Calculated properties

D024 ZrPt₃ (P6₃/mmc, No. 194), (10-10)-oriented surface, terminated by 2 Pt, with Zr₂Pt₂ beneath; r2SCAN; work function 5.10 eV
Ag2 Eu3 (P4/mbm, No. 127), (110)-oriented surface, terminated by 2 Eu, with Eu beneath; r2SCAN; work function 2.66 eV
Ta1 V4 W1 (F-43m, No. 216), (100)-oriented surface, terminated by half a layer of V, with W beneath; r2SCAN; work function 3.68 eV
Au2 Mg1 (Cmcm, No. 63), (010)-oriented surface, Au-terminated, with Au beneath; r2SCAN; work function 4.82 eV